Simulation summary

Formula  Symmetry  Case  Theory  Remark  Result
Ta₃AlC₂ MAX phase  -  structure optimized with r2SCAN  LAK + Boltzmann transport with a constant mean free path  the same calculation in r2SCAN missed its lab check  ordinary RH (B ∥ a, B → 0, 295 K) 9.22 ×10⁻¹⁰ m³/C; ordinary Hall resistivity per unit field ρH/B at 295 K for weak B along c (negative for electron-like conduction) -52.2 ×10⁻¹⁰ m³/C; orientation-averaged normal Hall coefficient at 295 K (low field, negative for n-type conduction) -11.2 ×10⁻¹⁰ m³/C
Y5Al3C4  P4/mbm  r2SCAN structure  r2SCAN + SOC + Boltzmann transport with a constant relaxation time  the same calculation in r2SCAN missed its lab check on Hall coefficients for a constant mean free path  ordinary RH (B ∥ a, B → 0, 295 K) -7.00 ×10⁻¹⁰ m³/C; ordinary Hall resistivity per unit field ρH/B at 295 K for weak B along c (negative for electron-like conduction) -17.4 ×10⁻¹⁰ m³/C; orientation-averaged normal Hall coefficient at 295 K (low field, negative for n-type conduction) -10.5 ×10⁻¹⁰ m³/C
SrCu2As2  I4/mmm  r2SCAN structure  LAK + Boltzmann transport with a constant relaxation time  the same calculation in r2SCAN missed its lab check on Hall coefficients for a constant mean free path  ordinary RH (B ∥ a, B → 0, 295 K) 8.41 ×10⁻¹⁰ m³/C; ordinary Hall resistivity per unit field ρH/B at 295 K for weak B along c (negative for electron-like conduction) 1.33 ×10⁻¹⁰ m³/C; orientation-averaged normal Hall coefficient at 295 K (low field, negative for n-type conduction) 6.05 ×10⁻¹⁰ m³/C
La3Cu4P4O2  I4/mmm  r2SCAN structure  LAK + Boltzmann transport with a constant mean free path  the same calculation in r2SCAN missed its lab check; a component's sign depends on the scattering that is assumed; may not be converged; so anisotropic that a polycrystal's value can lie far from the mean  ordinary RH (B ∥ a, B → 0, 295 K) 14.3 ×10⁻¹⁰ m³/C; ordinary Hall resistivity per unit field ρH/B at 295 K for weak B along c (negative for electron-like conduction) 3.43 ×10⁻¹⁰ m³/C; orientation-averaged normal Hall coefficient at 295 K (low field, negative for n-type conduction) 10.7 ×10⁻¹⁰ m³/C
ScPdSn  P6̄2c  structure optimized with r2SCAN  LAK + Boltzmann transport with a constant relaxation time  the same calculation in r2SCAN missed its lab check on Hall coefficients for a constant mean free path; a component's sign depends on the scattering that is assumed; so anisotropic that a polycrystal's value can lie far from the mean  ordinary RH (B ∥ a, B → 0, 295 K) -4.64 ×10⁻¹⁰ m³/C; ordinary Hall resistivity per unit field ρH/B at 295 K for weak B along c (negative for electron-like conduction) 8.91 ×10⁻¹⁰ m³/C; orientation-averaged normal Hall coefficient at 295 K (low field, negative for n-type conduction) -0.124 ×10⁻¹⁰ m³/C
Y₆Pt₁₃Al₄  Im3̄m  structure optimized with r2SCAN  LAK + Boltzmann transport with a constant mean free path  the same calculation in r2SCAN missed its lab check  weak-field ordinary Hall coefficient at 295 K 4.45 ×10⁻¹⁰ m³/C
Ba₂Pd₅Ge₄  Cmce  r²SCAN geometry, c < a < b setting  LAK + Boltzmann transport with a constant relaxation time  the same calculation in r2SCAN missed its lab check on Hall coefficients for a constant mean free path; so anisotropic that a polycrystal's value can lie far from the mean  ordinary RH (B ∥ a, B → 0, 295 K) -3.33 ×10⁻¹⁰ m³/C; ordinary Hall coefficient for B ∥ b and ωcτ ≪ 1 at 295 K (RH < 0 for electrons) 7.09 ×10⁻¹⁰ m³/C; ordinary Hall resistivity per unit field ρH/B at 295 K for weak B along c (negative for electron-like conduction) 9.10 ×10⁻¹⁰ m³/C; orientation-averaged normal Hall coefficient at 295 K (low field, negative for n-type conduction) 4.29 ×10⁻¹⁰ m³/C
Sc₂RuIn  P4/mmm  structure optimized with r2SCAN  HSE06 + Boltzmann transport with a constant mean free path  the same calculation in r2SCAN missed its lab check  ordinary RH (B ∥ a, B → 0, 295 K) 2.66 ×10⁻¹⁰ m³/C; ordinary Hall resistivity per unit field ρH/B at 295 K for weak B along c (negative for electron-like conduction) 9.52 ×10⁻¹⁰ m³/C; orientation-averaged normal Hall coefficient at 295 K (low field, negative for n-type conduction) 4.95 ×10⁻¹⁰ m³/C
Li₂PtIn  F4̄3m  structure optimized with r2SCAN  HSE06 + Boltzmann transport with a constant mean free path  the same calculation in r2SCAN missed its lab check; the mean Hall coefficient's sign depends on the scattering that is assumed  weak-field ordinary Hall coefficient at 295 K -0.160 ×10⁻¹⁰ m³/C
Zr₅Ni₄Al  P4/m  structure optimized with r2SCAN  LAK + Boltzmann transport with a constant mean free path  the same calculation in r2SCAN missed its lab check  ordinary RH (B ∥ a, B → 0, 295 K) 5.99 ×10⁻¹⁰ m³/C; ordinary Hall resistivity per unit field ρH/B at 295 K for weak B along c (negative for electron-like conduction) 1.01 ×10⁻¹⁰ m³/C; orientation-averaged normal Hall coefficient at 295 K (low field, negative for n-type conduction) 4.33 ×10⁻¹⁰ m³/C
SrZn11  I41/amd  r2SCAN structure  LAK + Boltzmann transport with a constant relaxation time  the same calculation in r2SCAN missed its lab check on Hall coefficients for a constant mean free path; the mean Hall coefficient's sign depends on the scattering that is assumed  ordinary RH (B ∥ a, B → 0, 295 K) -2.16 ×10⁻¹⁰ m³/C; ordinary Hall resistivity per unit field ρH/B at 295 K for weak B along c (negative for electron-like conduction) -0.681 ×10⁻¹⁰ m³/C; orientation-averaged normal Hall coefficient at 295 K (low field, negative for n-type conduction) -1.67 ×10⁻¹⁰ m³/C
B2 MgAg  Pm-3m  -  PBEsol + Boltzmann transport with electron-phonon scattering  the same calculation in r2SCAN missed its lab check on Hall coefficients for a constant mean free path  weak-field ordinary Hall coefficient at 295 K 0.414 ×10⁻¹⁰ m³/C; 295 K carrier Hall mobility (phonon scattering only) 11 cm² V⁻¹ s⁻¹
CaCd₂  Imma  r2SCAN-optimized geometry with lattice parameters a < b < c  r2SCAN + Boltzmann transport with a constant mean free path  this method missed its lab check; a component's sign depends on the scattering that is assumed; the bands' parts of the mean Hall coefficient nearly cancel, so unequal scattering could change even its sign  ordinary RH (B ∥ a, B → 0, 295 K) 0.670 ×10⁻¹⁰ m³/C; ordinary Hall coefficient for B ∥ b and ωcτ ≪ 1 at 295 K (RH < 0 for electrons) 0.172 ×10⁻¹⁰ m³/C; ordinary Hall resistivity per unit field ρH/B at 295 K for weak B along c (negative for electron-like conduction) -0.518 ×10⁻¹⁰ m³/C; orientation-averaged normal Hall coefficient at 295 K (low field, negative for n-type conduction) 0.108 ×10⁻¹⁰ m³/C
Li₂PtH₂  Immm  r2SCAN-optimized geometry with lattice parameters a < b < c  HSE06 + Boltzmann transport with a constant mean free path  the same calculation in r2SCAN missed its lab check; the mean Hall coefficient's sign depends on the scattering that is assumed; so anisotropic that a polycrystal's value can lie far from the mean; numerically unsure, as it hardly conducts in one direction  ordinary RH (B ∥ a, B → 0, 295 K) -6.27 ×10⁻¹⁰ m³/C; ordinary Hall coefficient for B ∥ b and ωcτ ≪ 1 at 295 K (RH < 0 for electrons) 2.45 ×10⁻¹⁰ m³/C; ordinary Hall resistivity per unit field ρH/B at 295 K for weak B along c (negative for electron-like conduction) 0.045 ×10⁻¹⁰ m³/C; orientation-averaged normal Hall coefficient at 295 K (low field, negative for n-type conduction) -1.26 ×10⁻¹⁰ m³/C
Li₂PdIn  F4̄3m  structure optimized with r2SCAN  r2SCAN + Boltzmann transport with a constant relaxation time  this method missed its lab check on Hall coefficients for a constant mean free path; the mean Hall coefficient's sign depends on the scattering that is assumed  weak-field ordinary Hall coefficient at 295 K 0.625 ×10⁻¹⁰ m³/C
LiMgAuSn  F-43m  r2SCAN structure  PBEsol + Boltzmann transport with a constant mean free path  the same calculation in r2SCAN missed its lab check; the lattice has imaginary phonons at 295 K in one or more functionals  weak-field ordinary Hall coefficient at 295 K 1.64 ×10⁻¹⁰ m³/C